Calculated properties

[HSE06] LaMnAsO6 in P312, No. 149: magnetic moment per atom = 0.33 μB per atom
[HSE06] RuCu8 in I4/mmm: formation energy = 0.16 eV/atom